First-principles data

[GW (G₀W₀@PBEsol)] SrCa₅O₆ (strontium calcium oxide) (C2/m), biaxially strained by -1% in the (001) plane: calculated energy band gap = 5.7 eV
[PBE0] AgIn2AsS2 (I-4m2), at 4 GPa: calculated energy band gap = 1.6 eV
[HSE06] ScAl₂N₃ (scandium aluminum nitride) (P3m1): calculated energy band gap = 4.1 eV
[HSE06] Ca₂Sn₃O₈ (calcium tin oxide) (C2/m), +2% axial strain in the [010] direction: calculated energy band gap = 4.2 eV
[optB88-vdW] intermetallic Nb₂PtAu (P4/mmm), using the Nb₂PtNi cell parameters: calculated energy band gap = 0.0 eV
[N12-SX] CdAlInS4 (I-4): calculated energy band gap = 2.8 eV; vs observed: CdAlInS4 (hexagonal): band gap 3.2 eV
[GW (G₀W₀@HSE06)] 2H-SiC: calculated energy band gap = 3.5 eV; vs observed: band gap 3.3 eV (2H)
[DD-r²SCANH] K₃Y₂LuTe₆ (potassium yttrium lutetium telluride) (C2/m): calculated energy band gap = 2.5 eV
[HSE06] RbAgO₂ (rubidium silver oxide) (Pmmm): calculated energy band gap = 2.4 eV
[HSEsol] Cu₂TlGaSe₄ (copper thallium gallium selenide) (I4̄2m): calculated energy band gap = 0.3 eV
[HSE06+D3(BJ)] ZrHf2S3Se3 (P3m1): calculated energy band gap = 1.1 eV
[HSE06] TiNiSi4 (C2/m): calculated energy band gap = 0.0 eV
[LDA (VWN)] L21 Cu₂MnSb: calculated energy band gap = 0.0 eV
[WC] intermetallic ScAgCd₂ (Fm3̄m), biaxially strained by -0.8% in the (111) plane: calculated energy band gap = 0.0 eV
[HSE06] TlHSe (Pm): calculated energy band gap = 0.9 eV
[vdW-DF2] ZnInTlMgF₆ (F4̄3m): calculated energy band gap = 3.1 eV
[HSE06] MgSe₂ (magnesium selenide) (Pnnm): calculated energy band gap = 2.1 eV
[HSE06] intermetallic TiZnGa (P6̄m2): calculated energy band gap = 0.0 eV
[HSE06] Sn3NbS2Se3 (P3m1): calculated energy band gap = 0.0 eV
[GW (G₀W₀@PBE)] LiSrSb (lithium strontium antimonide) (P6̄m2): calculated energy band gap = 0.8 eV
[WC] intermetallic YRhPtPd (Pmmm), using the ScRhPtPd cell parameters: calculated energy band gap = 0.0 eV
[PBEsol] Cd4SSe3 (R3m): calculated energy band gap = 0.5 eV
[LDA] Nb₂SiGeSe₂ (P4̄m2): calculated energy band gap = 0.0 eV
[DD-PBE0] Al₂HF₅ (C2): calculated energy band gap = 11.4 eV